Computed values

At the r²SCAN+rVV10 level, the TiN/Al$_{0.67}$Sc$_{0.33}$N/TiN stack in short circuit ((0001)-oriented wurtzite film, Ti-terminated (111) electrodes) (8 cation planes thick, ordered alloy with zigzag chains of the rarer cation, rock-salt TiN strained to fit the film, abrupt single-domain model, planes counted from the interface that the polarization points away from) (remark: not checked against measurements; the electrode is strained by up to 5.6%) shows an average cation charge from Bader analysis in cation layer 7 of 2.22 e and an average cation charge from Bader analysis in cation layer 8 of 1.74 e.

At the PBE0-D3(BJ)/SMD//B3LYP-D4 level, Si–N bond cleavage in SiH$_2$(NH$_2$)–NHSiH$_3$ (cluster model of H-rich nitride or polysilazane) by H$_3$PO$_4$ in aqueous solution (3 further explicit waters, etchant at 1 mol/L, associative path) (remark: this method missed its lab check; the change with temperature is unreliable; probably overstates the barrier, as another protonated group would leave first; ωB97M-V's Si-N barriers are far below those from measured etch rates) shows a log₁₀(k$_{TST}$/s⁻¹) per bond (80 °C, [etchant] = 1 M) of 8.1 and a log₁₀(k$_{TST}$/s⁻¹) per bond (160 °C, [etchant] = 1 M) of 9.0.